DFT results

tetragonal LuSiGeNbO8 [I-4m2], under 2 GPa pressure
functional: PET-OMAD-S (machine-learned potential)
V/N: 11.2 Å³/atom

MgZn7O8 [Amm2]
functional: r²SCAN
V/N: 11.8 Å³/atom

trigonal GeBiSb3Te7 [P3m1], (0001) plane strained biaxially by -2.4%
functional: rev-vdW-DF2
V/N: 31.4 Å³/atom

orthorhombic CoAl2 intermetallic [Cmmm], under 5 GPa pressure
functional: r²SCAN
V/N: 12.1 Å³/atom

orthorhombic ordered Si0.5Sn0.5 [Pmma], -2% [010] uniaxial strain
functional: GFN1-xTB (tight binding)
V/N: 26.8 Å³/atom

orthorhombic TaW2 intermetallic [Fmmm], +2.4% [001] uniaxial strain
functional: MACE-MPA-0 (machine-learned potential)
V/N: 16.9 Å³/atom

tetragonal Ti3Cu2Al2 intermetallic [I4mm], (001) plane strained biaxially by -4.5%
functional: PBEsol
V/N: 14.0 Å³/atom

orthorhombic MgAl2ZrO6 (magnesium aluminum zirconium oxide) [Imm2]
functional: SevenNet-0 (machine-learned potential)
V/N: 9.8 Å³/atom

orthorhombic ZrTiVSi3 (zirconium titanium vanadium silicide) [Amm2]
functional: r²SCAN
V/N: 15.5 Å³/atom

rhombohedral ordered Ge0.2Si0.8 [R3m], +2% [0001] uniaxial strain
functional: GFN1-xTB (tight binding)
V/N: 22.7 Å³/atom

rhombohedral B2NP [R3m]
functional: PBEsol
V/N: 8.7 Å³/atom

monoclinic RbKH4N2 [Pm], +0.75% [100] uniaxial strain
functional: r²SCAN
V/N: 14.2 Å³/atom